## Gd2S3-type Y₂O₃, under 10 GPa pressure
HSE06 hybrid DFT results
a-axis lattice constant: 5.857 angstrom
lattice parameter b: 3.260 angstrom
c-axis length: 12.58 angstrom
calculated density: 6.246 g/cm^3
nearest-neighbor distance averaged over all atoms: 2.232 angstrom
shortest O–X distance (X in the first shell): 2.200 angstrom
observed: Y2O3 (Ia-3) at ambient pressure: density = 5.01 g/cm³ (298 K)